We ran DFT (r2SCAN) on Ag₅Zn₇ in #12 and found that its E_form is 0.0 eV/atom.

When UTe2Br2 in C2/m is calculated with r2SCAN+rVV10, the energy above the convex hull is 22 meV per atom, the energy of cohesion is 3.94 eV/atom, the crystal density is 6.38 g/cc and the spin-orbit-corrected formation energy per atom is -1.136 eV/atom.